{"formula": "tetragonal B2MnO4", "sg": "I-4", "xc": "r2SCAN+U+rVV10", "net spin moment [Bohr magnetons per atom]": 0.00}
{"formula": "TiCrAs2", "sg": "P-3m1", "xc": "DFT (r2SCAN)", "net spin moment [Bohr magnetons per atom]": 0.00}
{"formula": "triclinic Br8C4O4Os3", "sg": "P1", "xc": "r2SCAN+rVV10", "remark": "the magnetic order is undecided", "net spin moment [Bohr magnetons per atom]": 0.11}
{"formula": "Ba5(BO3)3Br", "sg": "C2221", "xc": "DFT (r2SCAN)", "net spin moment [Bohr magnetons per atom]": 0.00}
{"formula": "orthorhombic manganese gallium fluoride (MnGaF3)", "sg": "Cmcm", "xc": "r2SCAN+U", "net spin moment [Bohr magnetons per atom]": 0.00}
{"formula": "orthorhombic copper vanadium oxide (CuVO3)", "sg": "Cmcm", "xc": "DFT (r2SCAN)", "net spin moment [Bohr magnetons per atom]": 0.40}
{"formula": "Ni7Se6", "sg": "P-62m", "xc": "DFT (r2SCAN)", "net spin moment [Bohr magnetons per atom]": 0.00}
{"formula": "monoclinic lead copper molybdenum oxide (Pb2CuMoO6)", "sg": "C2/c", "xc": "DFT (r2SCAN)", "net spin moment [Bohr magnetons per atom]": 0.00}